DFT results

| formula | space group | system | theory | remark | formation energy [eV per atom] | measured |
|---|---|---|---|---|---|---|
| Zr₃Cu₂Au₂Pb₂ | Amm2 | - | SCAN | doubtful: it includes the strain energy of another functional's geometry | -0.35 | - |
| Cu2SSe | P3m1 | - | MACE-MPA-0 (machine-learned potential) | - | -0.14 | - |
| HfSSe | P2₁/m | - | r²SCAN | doubtful: it includes the strain energy of another functional's geometry | -1.68 | - |
| Tl₃AsSe₂S | Cm | - | PW91 | doubtful: it includes the strain energy of another functional's geometry | -0.31 | - |
| Mg6S2Se3Te | Pm | - | GGA-PBEsol | - | -1.19 | - |
| Cd5S2Se2Te | Imm2 | - | PET-OMAD-S (machine-learned potential) | - | -0.54 | - |
| V₅CrSi₂ | P-4m2 | - | SevenNet-0 (machine-learned potential) | - | -0.48 | - |
| CsCl-type CoSi | Pm-3m | - | GGA-PBEsol | - | -0.50 | CoSi (P213): formation enthalpy -100 kJ/mol (298 K) |
| Ga₂TeSe | P3m1 | - | DFT-LDA | doubtful: it includes the strain energy of another functional's geometry | -0.38 | - |
| SnSi₂ | I4₁/amd | - | PET-OMat-S (machine-learned potential) | - | 0.15 | - |
| TaVN2 | Imm2 | - | GGA-PBEsol | doubtful: it includes the strain energy of another functional's geometry | -1.56 | - |
| NbWS₂Se₂ | Cm | two-dimensional (2D) nanosheet, 1L | DFT-LDA | doubtful: it includes the strain energy of another functional's geometry | -0.85 | - |